First-principles data

According to vdW-DF3-opt2, Pb₂MgSnTe₄ (No. 99) (remark: doubtful: the gap is so narrow that the bands may be crossed or inverted) has a calculated smallest direct gap of 0.323 eV.